First-principles data

AuBaAs (No. 194) | r²SCAN+rVV10 | real part of the dielectric function at 633 nm: 15 | ε″(633 nm): 11